Calculated properties

According to rVV10, CH7P7S4 [Pc] has a formation energy from the elements of 0.03 eV per atom. According to rev-vdW-DF2, Li2RhGa [F-43m] (+1.2% biaxial strain in the (001) plane) has a calculated bandgap of 0.00 eV.